B2GP-PLYP-D3(BJ)//ωB97X-D3(BJ) gives gas-phase formation of a rearranged OAc⁺ ion via e⁻ + In(OAc)₃ → In(OAc)₂ + OAc⁺ + 2e⁻ (remark: not checked against measurements) a thermochemical threshold energy at 0 K of 11.75 eV.